| compound | symmetry | case | theory | remark | result | experiment |
|---|---|---|---|---|---|---|
| Ga5 Ir1 Sc3 | P31m, no. 157 | neutral Ga vacancy (VGa) (9-fold site), 27 atoms/cell | r²SCAN | - | density of states within about 0.4 eV of the Fermi energy 0.379 states/eV per atom | - |
| rutile MgF2 | P42/mnm | O substituting for F, 12.5% O | HSE06 | - | theoretical widest band gap in the vicinity of the Fermi level 4.035 eV; theoretical ε(lowest unoccupied) − ε(highest occupied) 4.035 eV; net spin magnetization integrated over the cell 1 μ_B; maximum local spin moment 0.814 μ_B | undoped MgF2 (P42/mnm): band gap 12.0 eV |
| ZnTiF₆ (zinc hexafluorotitanate) | P-31c, no. 163 | neutral Zn vacancy (VZn), 48 atoms/cell | DD-r2SCANH | - | theoretical widest band gap in the vicinity of the Fermi level 7.162 eV; theoretical ε(lowest unoccupied) − ε(highest occupied) 1.323 eV; net spin magnetization integrated over the cell 2 μ_B; maximum local spin moment 0.182 μ_B | - |
| Hf1 Mo1 Si4 | P4/mmm, no. 123 | (110)-oriented surface, 4.5 Å thick | PBEsol | - | density of states within about 0.2 eV of the Fermi energy 0.653 states/eV per atom | - |
| Ge2 Hf2 Ni1 | C2/m, no. 12 | (010)-oriented surface, 5.9 Å thick | LDA | - | E_vac − E_F 4.27 eV | - |
| Mn2 Sb1 Ti1 | Fm-3m, no. 225 | neutral Sb vacancy (VSb), 32 atoms/cell | r2SCAN+rVV10 | doubtful | density of states within about 0.4 eV of the Fermi energy 0.447 states/eV per atom; spin polarisation of the electronic states near the Fermi level -33.42 %; net spin magnetization integrated over the cell 39.65 μ_B; maximum local spin moment 3.576 μ_B | - |
| Au1 H3 Ti3 | Pm-3n, no. 223 | neutral Au vacancy (VAu), 28-atom host supercell, chemical potentials taken from the elemental phases | HSE06 | doubtful: it includes the strain energy of another functional's geometry | formation energy E_f 4.36 eV | - |
| Ba2 P1 Sb2 Sc2 | I4/mmm, no. 139 | (100)-oriented surface, 4.9 Å thick | r²SCAN | - | density of states within about 0.2 eV of the Fermi energy 1.059 states/eV per atom | - |
| Pt4Au5 | I4/mmm | (110) surface, 12.1 Å film | r2SCAN+D3(BJ)-ATM+SOC | doubtful | density of states within about 0.2 eV of the Fermi energy 0.720 states/eV per atom | - |
| Al1 Cd4 Ga3 Y4 | Imm2, no. 44 | - | PBEsol | - | cell volume per atom 21.7 Å³/atom | - |
| Mg2 Sn2 Sr1 | P4/nmm, no. 129 | (100)-oriented surface, 4.7 Å thick | r²SCAN | - | E_vac − E_F 3.35 eV | - |
| SrCa2LaIr | P2/m | - | r2SCAN+rVV10 | - | density of states within about 0.4 eV of the Fermi energy 0.696 states/eV per atom | - |